DFT results

When Sc₂GeTe₄ [C2/m, no. 12] is calculated with r²SCAN+rVV10, the mean atomic volume is 29.5 Å³/atom.
We ran DFT-r2SCAN on Ca₇In₂O₁₀ (120) [P1̄, no. 2] and found that its surface energy γ is 0.80 J m-2.
When Y₃ZnPO₃F₂ [P4/nmm, no. 129] is calculated with G0W0 with spin-orbit coupling, the theoretical band-gap energy is 2.62 eV.
We ran DFT-r2SCAN on NaLiTe [Pnma] and found that its absolute CBM offset between spin channels is 0.00 eV, its CB to CB+1 separation ΔE at the CBM k-point is 0.71 eV, its minimum splitting between the top two valence bands near the VBM is 0.04 eV, its smallest principal effective mass of holes is 0.39 m₀, its largest principal effective mass of holes is 3.36 m₀ and its abs(Ev↑ − Ev↓) is 0.00 eV.